Relaxed structures from a DFT study of the gas-phase protolysis Sc(Me-amd)3 + HI → Sc(Me-amd)2I + HMe-amd; HMe-amd: N,N'-dimethylacetamidine, Me-amd: N,N'-dimethylacetamidinate

They can include metastable forms and fragments. Learned potentials proposed many of the starting structures.

A free molecule (8 C, 18 H, 1 I, 4 N and 1 Sc atoms, singlet), relaxed in ωB97X-D3(BJ):
32
pbc="F F F"
Sc 0.35 -0.177 0.457
C 1.577 -1.423 -2.446
H 2.634 -1.734 -2.366
H 1.404 -1.075 -3.481
H 0.956 -2.318 -2.296
N 1.206 -0.428 -1.466
C 1.851 0.74 -1.365
C 3.013 1.087 -2.259
H 3.29 2.145 -2.185
H 2.774 0.85 -3.306
H 3.884 0.476 -1.973
N 1.408 1.515 -0.386
C 2.067 2.749 -0.015
H 1.551 3.178 0.856
H 2.032 3.503 -0.822
H 3.122 2.598 0.273
C -2.268 1.769 1.358
H -3.251 1.903 0.871
H -2.423 1.779 2.452
H -1.657 2.647 1.104
N -1.584 0.582 0.896
C -2.053 -0.652 1.099
C -3.324 -0.953 1.849
H -3.069 -1.337 2.85
H -3.956 -0.065 1.966
H -3.897 -1.736 1.332
N -1.261 -1.609 0.63
C -1.527 -3.005 0.901
H -0.72 -3.613 0.467
H -1.562 -3.229 1.982
H -2.477 -3.346 0.45
I 1.912 -0.82 2.57

The products' complex (12 C, 28 H, 1 I, 6 N and 1 Sc atoms, singlet), relaxed in ωB97X-D3(BJ):
48
pbc="F F F"
Sc 0.411 0.077 0.026
C -1.056 -0.009 3.042
H -0.254 0.408 3.679
H -0.953 -1.104 3.069
H -2.028 0.239 3.508
N -0.971 0.435 1.668
C -0.957 1.729 1.367
C -1.202 2.813 2.388
H -0.241 3.097 2.848
H -1.634 3.709 1.925
H -1.869 2.467 3.189
N -0.613 1.986 0.108
C -0.453 3.341 -0.374
H 0.224 3.949 0.254
H -1.419 3.875 -0.445
H -0.014 3.302 -1.381
C 3.012 1.636 1.436
H 3.611 1.859 0.534
H 2.391 2.522 1.641
H 3.702 1.515 2.291
N 2.144 0.493 1.258
C 2.631 -0.698 0.928
C 4.105 -0.971 0.792
H 4.403 -0.722 -0.24
H 4.696 -0.349 1.477
H 4.341 -2.027 0.972
N 1.694 -1.589 0.604
C 2.064 -2.861 0.019
H 2.613 -3.509 0.726
H 1.149 -3.399 -0.271
H 2.679 -2.749 -0.893
C -1.535 -2.29 0.081
H -0.77 -2.348 0.867
H -1.646 -3.3 -0.351
H -2.484 -2.007 0.566
N -1.114 -1.307 -0.911
C -1.851 -1.139 -1.97
C -3.125 -1.915 -2.187
H -3.645 -1.631 -3.108
H -3.803 -1.759 -1.336
H -2.9 -2.991 -2.23
N -1.478 -0.246 -2.903
C -2.165 0.059 -4.142
H -1.576 0.823 -4.665
H -2.247 -0.817 -4.807
H -3.171 0.471 -3.967
I 1.865 0.757 -2.308
H -0.562 0.176 -2.775
